First-principles data

amorphous InGaZnO4 of low density (5.53 g/cm³), O atom (bonded to 1 In, 1 Ga and 2 Zn at 1.84 to 2.23 Å), defect-free, quenched sample 2 | LAK on r2SCAN geometries (remark: such values missed their lab check; a learned potential made the glass) | ¹⁷O NMR quadrupolar coupling parameter C_Q 1.86 MHz